Within r2SCAN+rVV10, RbBiZrS4 [Pmc21] is found to have a mean atomic volume of 25.5 Å³/atom.
potassium palladium telluride (K2PdTe2) [#71] was studied in optB86b-vdW, where its mean atomic volume equals 32.0 Å³/atom.
Within HSE06 hybrid DFT, cesium phosphide (Cs3P7) [#76] is found to have a net magnetic moment μ of 0.00 Bohr magnetons per atom.
Within r2SCANh, Mg2P4SiSn [#82] is found to have a calculated minimum direct band gap of 2.42 eV, a crystal density of 2.91 g/cm³ and an energy above the convex hull of competing phases of 5 meV per atom.
cesium potassium beryllium phosphide (Cs2K2BeP2) [#166] was studied in r2SCAN+rVV10, where its mean atomic volume equals 35.6 Å³/atom.
lithium nickel nitride (Li7NiN2) [#166] was studied in r2SCAN meta-GGA, where its net magnetic moment μ equals 0.10 Bohr magnetons per atom.
Within PET-OMATPES, in a cluster expansion (on structures that the potential relaxed and DFT didn't), L21-AlNi2Ti (pair: Al Ti) is found to have a disordering temperature by a cluster expansion of 3603 K, a temperature of full disorder by a cluster expansion of 3729 K, a share of antisites at 1000 K by a cluster expansion of 0.0 % and an ordering energy by a cluster expansion of 100 meV per atom.
Within r2SCAN meta-GGA, Au2BaC6CdN6 [#12] is found to have a mean atomic volume of 20.8 Å³/atom.
Within r2SCAN meta-GGA, K3SbO4 [P2/c] is found to have a net magnetic moment μ of 0.00 Bohr magnetons per atom.
Within PBEsol+DMFT at 600 K with a fixed double counting, intermetallic Mn2Cu3Al [#194] (double counting: fixed, kelvin: 600) is found to have a magnetic-ion share of the DMFT DOS at the gap edge where that share is smaller (0 if gapless or if a wide band sets the gap) of 0.0 %.
cesium tantalum sulfide (CsTaS3) [#194] was studied in HSEsol, where its crystal density equals 5.03 g/cm³ and its energy above the convex hull of competing phases equals 52 meV per atom.
Within r2SCAN+rVV10, Pb6As2S11 [P-3] is found to have a calculated electronic band gap of 1.32 eV.